Calculated properties

When the point defect Sc$_\text{Rh}^{0}$ (4-fold site) in tetragonal B2 Cu1 Rh5 Sc2 (No. 127) (40-site supercell) is calculated with SCAN+rVV10, the density of states within about 0.4 eV of the Fermi energy is 0.437 states/eV per atom.
When triclinic Ag4 Sr9 Y1 Zn2 (No. 1) (close dopant pair) is calculated with optPBE-vdW, the density of states within about 0.4 eV of the Fermi energy is 0.890 states/eV per atom.
When HfPt9Sn2 (P4/mmm) is calculated with mBEEF, the density of states within about 0.4 eV of the Fermi energy is 0.304 states/eV per atom.
When the point defect Cl$_\text{Te}$ in trigonal Ir1 La6 Te2 (No. 157) (site fraction 1/6) is calculated with GGA-PBEsol, the density of states within about 0.4 eV of the Fermi energy is 0.979 states/eV per atom.
When the point defect Y$_\text{In}$ in CsCl-type PdIn (site fraction 1/16) is calculated with HSE06, the density of states within about 0.4 eV of the Fermi energy is 0.282 states/eV per atom.
We ran r²SCAN+SOC on the point defect H$_\text{i}^{0}$ in orthorhombic As1 In3 S2 (No. 71) (30-site supercell) and found that its density of states within about 0.4 eV of the Fermi energy is 0.240 states/eV per atom.
We ran HISS on the point defect Ta$_\text{Nb}$ in tetragonal Nb1 Pd3 Zn2 (No. 123) (site fraction 1/4) and found that its density of states within about 0.4 eV of the Fermi energy is 0.311 states/eV per atom.
We ran WC on the point defect Ag$_\text{Au}$ (next to 12 Au) in cubic Au7 Pd1 (No. 225) (dopant: Ag, 14.3%) and found that its density of states within about 0.4 eV of the Fermi energy is 0.314 states/eV per atom.